Simulation summary

When LiAg2GaF6 (space group P21/c) is calculated with DFT (r2SCAN), the energy of the self-trapped hole level above the valence band maximum is 3.50 eV, the hole self-trapping energy is 1.76 eV and the activation energy for hole hopping is 0.61 eV.